DFT results

Compound  Symmetry  Case  Functional  Result
La2IrSn  I4/mmm  -  r2SCAN+rVV10  density 9.39 g/cm³; energy above competing phases 306 meV/atom; cohesive energy 5.44 eV/atom; states at Fermi level 0.75 per eV per atom
La2Co  Pnnm  -  PBE  formation energy -0.09 eV/atom
Sb3O4Cl  P2/c  -  r2SCAN  density 5.26 g/cm³; energy above competing phases 1 meV/atom; cohesive energy 3.91 eV/atom
BaY2MgO5  Immm  (013) surface  r2SCAN  surface energy 1.10 J/m2
Ra2BaTiO5  P4mm  -  r2SCAN  volume 17.5 Å³/atom
Pt2Ag3Au4  C2/m  -  r2SCAN+rVV10  formation energy -0.03 eV/atom
surface of H3CO–Si(NH)–NH–Si–OCH3 dimers strained by −1%  -  -  PBE  strain and crowding energy 1.08 eV per dimer; ionisation energy 3.11 eV
K2PbO2  P-1  -  r2SCAN  magnetic moment 0.00 μB/atom
BN: monolayer hexagonal BN with 1 Al and 4 C added, and 1 B removed, structure dc8e2a  -  -  Ours   (PBEsol)  energy from the start 1.90 eV
TaSI2  C2/m  -  HSE06+D3  formation energy -0.69 eV/atom
BaCdOSe  P63mc  -  r2SCAN+rVV10  binding energy of a hydrogen-like acceptor 188.76 meV; orbital radius of a hydrogen-like acceptor 3.8 Å; binding energy of a hydrogen-like donor 32.79 meV; orbital radius of a hydrogen-like donor 20.5 Å; static permittivity that screens a point charge 10.7
defect chalcopyrite CdAl2S4  I-4  -  PBEsol  magnetic moment 0.00 μB/atom